First-principles data

DFT-PBEsol predicts that MgCd3Hg2S6 (P3m1, #156) has a lowest optical phonon at the zone centre (negative if imaginary) of 21.73 cm⁻¹.